Computed values

r²SCAN predicts that interstitial Be at the core of the 90° Shockley partial dislocation with Ga core atoms in AsGa in F-43m, #216 (Burgers vector 1/6⟨112⟩, line along ⟨110⟩, glide plane (111), core structure: glide set, with the double-period reconstruction, one defect per 16.0 Å of line) (remark: not checked against measurements) has a (+2/0) transition level above the bulk valence band maximum for the defect in bulk material of 0.55 eV.